| formula | space group | case | method | remark | result |
|---|---|---|---|---|---|
| hexagonal La₃In | #194 | -3.6% biaxial strain in the (10-10) plane, other dimensions held | GGA-PBEsol | doubtful | ΔE vs. the undeformed cell 26.63 meV/atom |
| trigonal silica | #152 | +3.6% biaxial strain in the (0001) plane | PBE+D3 | - | ΔE vs. the undeformed cell 9.023 meV/atom; half-trace of the in-plane stress tensor (compression negative) 2.972 GPa |
| trigonal TiSiC₂ | #156 | +3% biaxial strain in the (0001) plane | PET-OMat-S (machine-learned potential) | - | ΔE vs. the undeformed cell 21.61 meV/atom; half-trace of the in-plane stress tensor (compression negative) 9.169 GPa |
| orthorhombic VMo₃Ge₄Si₄ | #44 | +2.4% biaxial strain in the (001) plane | SevenNet-0 (machine-learned potential) | - | ΔE vs. the undeformed cell 13.76 meV/atom; half-trace of the in-plane stress tensor (compression negative) 6.243 GPa |
| GaAlNP | Pmc21 | +1.5% biaxial strain in the (001) plane | RPBE+D3 | - | ΔE vs. the undeformed cell 5.286 meV/atom; half-trace of the in-plane stress tensor (compression negative) 3.566 GPa |
| trigonal Al₃PAs₂ | #156 | -0.5% biaxial strain in the (0001) plane | PET-MAD-S 1.6 (machine-learned potential) | - | ΔE vs. the undeformed cell 0.563 meV/atom; half-trace of the in-plane stress tensor (compression negative) -0.823 GPa |
| Ba2TiSnO6 | Pmm2 | -1.5% biaxial strain in the (001) plane | GGA-PBE | - | ΔE vs. the undeformed cell 5.722 meV/atom; half-trace of the in-plane stress tensor (compression negative) -4.477 GPa |
| hexagonal CaAuAs | #194 | +1% biaxial strain in the (10-10) plane | PET-OMat-S (machine-learned potential) | - | ΔE vs. the undeformed cell 1.336 meV/atom; half-trace of the in-plane stress tensor (compression negative) 0.896 GPa |
| MoW3S2Se6 | - | sheet, -1.5% biaxial strain in its plane | GGA-PBE | - | ΔE vs. the undeformed cell 6.884 meV/atom; mean normal membrane stress (tension positive) -2.345 N/m |
| BiNbBr8 | C2/m | -1.5% biaxial strain in the (001) plane | PBE+D3(BJ) | - | ΔE vs. the undeformed cell 1.693 meV/atom; half-trace of the in-plane stress tensor (compression negative) -0.529 GPa |
| monoclinic ordered Si₀.₅Ge₂.₅N₄ | #6 | -1.5% biaxial strain in the (001) plane | PET-MAD-S 1.6+D3(BJ) (machine-learned potential) | - | ΔE vs. the undeformed cell 6.561 meV/atom; half-trace of the in-plane stress tensor (compression negative) -5.942 GPa |
| FePt3Ni2 | P2/m | -0.8% biaxial strain in the (001) plane | PET-OMat-S (machine-learned potential) | - | ΔE vs. the undeformed cell 2.401 meV/atom; half-trace of the in-plane stress tensor (compression negative) -3.653 GPa |
| NbMn2 | P63/mmc | -1.5% uniaxial strain along [11-20], other dimensions held | MACE-MPA-0 (machine-learned potential) | - | ΔE vs. the undeformed cell 2.585 meV/atom; longitudinal stress in uniaxial tension (+) or compression (−) -4.301 GPa |
| orthorhombic Cu₅NiSn₂ | #38 | -3% biaxial strain in the (010) plane, other dimensions held | DFT-LDA | doubtful | ΔE vs. the undeformed cell 29.72 meV/atom |
| Bi3SbTe6 | Pm | +3% biaxial strain in the (001) plane | PBE+D3(BJ) | - | ΔE vs. the undeformed cell 11.08 meV/atom; half-trace of the in-plane stress tensor (compression negative) 1.730 GPa |
| InVO4 | I41/a | -0.75% uniaxial strain along [110] | MACE-MPA-0 (machine-learned potential) | - | ΔE vs. the undeformed cell 0.099 meV/atom; longitudinal stress in uniaxial tension (+) or compression (−) -0.384 GPa |
| orthorhombic Ge₅Si | #44 | -1% uniaxial strain along [100] | DFT-LDA | - | ΔE vs. the undeformed cell 0.991 meV/atom; longitudinal stress in uniaxial tension (+) or compression (−) -1.493 GPa |
| MnFe4Co2 | Fmm2 | -0.8% biaxial strain in the (001) plane | MEAM (force field) | - | ΔE vs. the undeformed cell 1.614 meV/atom; half-trace of the in-plane stress tensor (compression negative) -2.830 GPa |
| AlN | F-43m | +1.5% biaxial strain in the (111) plane | GGA-PBE | - | ΔE vs. the undeformed cell 6.982 meV/atom; half-trace of the in-plane stress tensor (compression negative) 6.805 GPa |
| orthorhombic Ta₂VC₃ | #71 | +1.5% biaxial strain in the (100) plane | PET-OMat-S (machine-learned potential) | - | ΔE vs. the undeformed cell 8.607 meV/atom; half-trace of the in-plane stress tensor (compression negative) 8.430 GPa |
| orthorhombic Ru₄IrCu₃Al₆ | #38 | +1% biaxial strain in the (001) plane | PET-MAD-S 1.6 (machine-learned potential) | - | ΔE vs. the undeformed cell 2.839 meV/atom; half-trace of the in-plane stress tensor (compression negative) 3.440 GPa |
| KNaGeF6 | F-43m | -1% biaxial strain in the (001) plane | GGA-PBE | - | ΔE vs. the undeformed cell 0.917 meV/atom; half-trace of the in-plane stress tensor (compression negative) -0.751 GPa |
| hexagonal ZrSiC₂ | #186 | -3% biaxial strain in the (10-10) plane | GGA-PBEsol | - | ΔE vs. the undeformed cell 22.57 meV/atom; half-trace of the in-plane stress tensor (compression negative) -9.180 GPa |
| trigonal In₂Ga₃AlAs₆ | #156 | +1% biaxial strain in the (0001) plane | DFT-LDA | - | ΔE vs. the undeformed cell 2.114 meV/atom; half-trace of the in-plane stress tensor (compression negative) 1.385 GPa |
| 1T-hafnium diselenide | - | +1.5% shear strain between [11-20] and [0001] | PET-OMat-S+D3(BJ) (machine-learned potential) | - | ΔE vs. the undeformed cell 0.290 meV/atom; shear stress 0.255 GPa |
| rhombohedral Ti₃V₂CN₄ | #160 | +5.4% shear strain between [0001] and [1-100] | GFN1-xTB (tight binding) | - | ΔE vs. the undeformed cell 8.078 meV/atom; shear stress 5.598 GPa |
| Ca2MgPbGe2 | P-4m2 | +2.4% biaxial strain in the (110) plane, other dimensions held | GGA-PBE | - | ΔE vs. the undeformed cell 8.796 meV/atom; half-trace of the in-plane stress tensor (compression negative) 1.928 GPa |
| HfTi3Si4 | Pm | -4.5% uniaxial strain along [100], other dimensions held | GGA-PBEsol | doubtful | ΔE vs. the undeformed cell 34.34 meV/atom |
| rhombohedral TiBiFe₂O₆ | #146 | -2.25% uniaxial strain along [0001], other dimensions held | SevenNet-0 (machine-learned potential) | not the ground state | ΔE vs. the undeformed cell 2.596 meV/atom; longitudinal stress in uniaxial tension (+) or compression (−) -3.108 GPa |
| orthorhombic ordered Zr₀.₇₅Ti₀.₂₅O₂ | #21 | -2.25% biaxial strain in the (100) plane | rigid-ion Morse (force field) | - | ΔE vs. the undeformed cell 10.07 meV/atom; half-trace of the in-plane stress tensor (compression negative) -5.364 GPa |
| monoclinic ordered Co₃As₀.₅P₀.₅ | #5 | -0.5% biaxial strain in the (010) plane | PET-OMat-S (machine-learned potential) | - | ΔE vs. the undeformed cell 0.432 meV/atom; half-trace of the in-plane stress tensor (compression negative) -1.228 GPa |
| Sc3In2N5 | I4/mmm | -1% biaxial strain in the (001) plane | revTPSS | - | ΔE vs. the undeformed cell 3.747 meV/atom; half-trace of the in-plane stress tensor (compression negative) -4.237 GPa |